- initially bare Al(110), after adsorbing 2.2 H per nm², reaction 1/2 H2(g) → H(surface), 0.90 nm² cell: r2SCAN+rVV10 (remark: this method missed its lab check) mean energy of reaction for building up this coverage from zero 0.02 eV, mean differential reaction energy over the coverage step from 1.1 per nm² to this coverage 0.02 eV
- hydroxylated monoclinic HfO<sub>2</sub> (001) slab, 7.6 bridging OH per nm², 3.8 OH per nm² replaced by Cl, reaction OH(surface) + HCl(g) → Cl(surface) + H2O(g), 1.05 nm² surface cell: r2SCAN+rVV10 (remark: not checked against measurements) mean energy of reaction for building up this coverage from zero 0.02 eV, mean differential reaction energy over the coverage step from 1.9 per nm² to this coverage 0.03 eV
- N/Cu(100) with 15.8 N atoms nm⁻² adsorbed on the originally clean surface, reaction N(g) → N(surface), 1.01 nm² surface cell: rev-vdW-DF2//r2SCAN+rVV10 (remark: r2SCAN+rVV10 missed its lab check; a rebuilt layer, which a real surface needn't reach) mean energy of reaction for building up this coverage from zero -4.30 eV
- Si(111), with one H on each top Si atom, after replacing 0.9 H per nm² by F, reaction H(surface) + 1/2 F2(g) → F(surface) + 1/2 H2(g), 1.15 nm² cell: HSE06//r2SCAN+rVV10 (remark: r2SCAN+rVV10 missed its lab check on metals) mean energy of reaction for building up this coverage from zero -3.73 eV
- initially clean β-Si<sub>3</sub>N<sub>4</sub>(10-10) with 4.5 Cl/nm² adsorbed, reaction 1/2 Cl2(g) → Cl(surface), 1.32 nm² surface cell: HSE06//r2SCAN+rVV10 (remark: not checked against measurements; a rebuilt layer, which a real surface needn't reach) mean energy of reaction for building up this coverage from zero -2.51 eV, mean differential reaction energy over the coverage step from 3.0 per nm² to this coverage -1.39 eV